According to r2SCAN+rVV10, copper hydrogen selenite (P2₁/c) (at a temperature of 300 K) has a median lifetime of heat-carrying phonons along the direction of highest thermal conductivity of 6.2 ps.